| compound | symmetry | system | functional | calculated VBM–CBM gap [eV] | experimental value |
|---|---|---|---|---|---|
| Zn2SnSiO6 | R3 | shear strain of +1.12% between the [0001] and [1-100] directions | PBE0@PBE | 4.35 | - |
| InGa2AlP4 | P-4m2 | - | HSE06@PBE | 2.13 | - |
| Ba2PbGeF12 | C2/m | - | HSE06@PBE | 5.54 | - |
| alpha-Cr2O3 | - | biaxially strained by +1% in the (10-10) plane | DFT (PBEsol) | 1.36 | unstrained Cr2O3 (eskolaite, R-3c): band gap = 3.5 eV |
| Ga3P2As | P3m1 | +5.4% shear strain between [1-100] and [0001] | HSE06@PBE | 1.65 | - |
| As2Te2ClI | P3m1 | - | GW (G0W0 from PBEsol) | 1.02 | - |
| TiO2 | P3221 | - | HSE06 hybrid DFT | 4.96 | TiO2 (anatase, I41/amd): band gap = 3.2 eV (bulk) |
| Ti2ZrCN2 | P3m1 | - | r2SCAN meta-GGA | 0.00 | - |
| CdZnSi2O6 | R3 | - | GW (G0W0 from PBE) | 4.94 | - |
| BaAg2ZrTe4 | Cmm2 | P = 2 GPa | HSE06@PBE | 1.58 | - |
| Cu2ZnTiS4 | I-4 | - | HSE06 hybrid DFT | 1.77 | - |
| lithium niobite (LiNbO2) | - | biaxially strained by +0.5% in the (0001) plane | GW (G0W0 from PBE) | 2.33 | - |